Calculated properties

crystal; symmetry; functional; modulus of rigidity [GPa]; Young's modulus E [GPa]; experimental value
Zr16GeSi7; I422; r2SCAN; 96; 231; -
rhombohedral Li3Sc5S8; R-3m; r²SCAN+rVV10; 55; 133; -
monoclinic CsAgTe3; C2/c; r2SCAN; 6; 16; -
hexagonal V4SiC2; P63/mmc; r2SCAN; 124; 314; -
Y3Pt5; P-62m; r2SCAN; 39; 106; -
2H-tungsten disulphide; P63/mmc; r2SCAN; 32; 77; WS2 (P63/mmc): Young's modulus 302.4 GPa (monolayer)
orthorhombic Sc2Pd3Ag3; Pmmm; r2SCAN; 19; 54; -
monoclinic Cu2HgSnSe3S; Cm; r2SCAN; 22; 60; -